Simulation summary

According to optB86b-vdW, AP-stacked bilayer HfS2 along the sliding path from AbC AcB to AbC BaC (out-of-plane pressure of 8 GPa, stacking labeled bottom to top, anions in uppercase) (remark: not checked against measurements; this method probably binds layers somewhat too strongly) has a sliding energy barrier of 54.06 meV per unit cell and an areal sliding energy barrier of 4.783 meV/Å^2.